DFT results

methylated amorphous SiO2 as a model for SiOCH, with 2.8 Si–CH3 nm⁻² and 1.4 OH nm⁻², tetraisopropoxohafnium adsorbed, cell footprint 1.45 nm², gas pressure set to 10 Pa by transition-state theory on rev-vdW-DF2//r2SCAN+rVV10 (remark: not checked against measurements; one patch of a glass that a learned potential made; the slab may have a lower form) → log10 of the equilibrium fractional coverage by the intact molecule, ignoring reactions (250 °C) -7.7
bare tungsten(110), H2 adsorbed on a full inhibitor layer of butanethiol (bound by BuSH → C4H9* + S* + ½ H2; 2.7 per nm²), cell footprint 1.48 nm², gas pressure set to 10 Pa by transition-state theory on r2SCAN+rVV10 (remark: this method missed its lab check on layers' densities and losses) → log10 of the equilibrium fractional coverage by the intact molecule, ignoring reactions (250 °C) -7.0
amorphous Al2O3 surface bearing 7.2 OH groups per nm², bis(tert-butylimido)bis(dimethylamido)molybdenum adsorbed on a full inhibitor layer of bis(dimethylamino)dimethylsilane (bound by SiMe2(NMe2)2 + H* → SiC4H12N* + C2H7N; 1.8 per nm²), less one molecule per cell,, cell footprint 1.11 nm², gas pressure set to 10 Pa by transition-state theory on ωB97M-V//r2SCAN+rVV10 (remark: not checked against measurements; crowded by its periodic images; it binds more strongly between the inhibitors; one patch of a glass that a learned potential made; rates may be too high at low temperature; the slab has a lower form; with estimated vibrations) → log10 of the equilibrium fractional coverage by the intact molecule, ignoring reactions (250 °C) -3.2
bare Mo(110), H2O adsorbed on a full inhibitor layer of acetylacetone (enol) (bound by Hacac → C5H7O2* + ½ H2; 3.3 per nm²), 1.54 nm² cell, gas at 10 Pa by transition-state theory on r2SCAN+rVV10 (remark: this method missed its lab check on layers' densities and losses; includes a rearrangement of the surface; the reference surface relaxed to a lower form) → log10 of the equilibrium fractional coverage by the intact molecule, ignoring reactions (250 °C) -10.2
bare ruthenium(0001), HfI4 adsorbed on a full inhibitor layer of trimethoxy(propyl)silane (bound by Si(nPr)(OMe)3 → SiC6H15O3* + ½ H2; 1.9 per nm²), less one molecule per cell,, cell footprint 1.57 nm², gas pressure set to 10 Pa by transition-state theory on r2SCAN+rVV10 (remark: not checked against measurements; with estimated vibrations) → log10 of the equilibrium fractional coverage by the intact molecule, ignoring reactions (250 °C) 0.0
β-Si3N4(0001) surface terminated with 6.0 OH nm⁻² and 6.0 NH nm⁻², dicarbonyl(cyclopentadienyl)(ethyl)ruthenium adsorbed, cell footprint 1.50 nm², gas pressure set to 10 Pa by transition-state theory on HSE06-D3(BJ)//r2SCAN+rVV10 (remark: not checked against measurements; the slab has a lower form) → log10 of the equilibrium fractional coverage by the intact molecule, ignoring reactions (250 °C) -7.6